crystal	symmetry	case	observed	theory	result
PdTe2	P-3m1, no. 164	-	a = 4.04, c = 5.11 Å (hexagonal), density = 8.3 g/cm³ (Cd(OH)2 (C6) type, single crystal, X-ray density)	r2SCAN	cell parameter a 4.066 Å; lattice constant c 5.252 Å; ρ 7.987 g/cm^3; average distance from each atom to its closest neighbor 2.720 Å; min. Pd–1NN distance 2.720 Å; distance from palladium to the furthest atom in its first coordination sphere 2.720 Å
In2S2Se	Cc	-1.5% biaxial strain in the (001) plane	-	PBEsol	strain-induced change in total energy 4.872 meV atom⁻¹; average in-plane normal stress (+ tensile, − compressive) -2.121 GPa